First-principles data

crystal	symmetry	theory	result
ZnAs2F12	#2	HSE06+D3	lattice constant a 4.953 Å; lattice constant b 5.260 Å; lattice constant c 8.625 Å; density 3.885 g/cm³; mean distance to the nearest neighbour 1.760 Å; mean spacing of the layers 8.227 Å
InSb2Te4	#166	r2SCAN+D3(BJ)	lattice constant a 4.303 Å; lattice constant c 41.17 Å; density 6.557 g/cm³; mean distance to the nearest neighbour 3.037 Å; mean spacing of the layers 13.72 Å